DFT results

compound	space group	functional	mean atomic volume [Å3/atom]
ScTaO4	I-4m2	DFT (PBEsol)	13.1